ZrAg5 [C2/m, No. 12], (100) facet, film thickness 13.1 Å
functional: DFT-PBEsol
DOS within ~0.2 eV of EF: 0.548 states/eV per atom

ordered Hf0.75Ti0.25As [P3m1, No. 156], (11-20) facet, film thickness 9.3 Å
functional: hybrid DFT (HSE06)
DOS within ~0.2 eV of EF: 0.415 states/eV per atom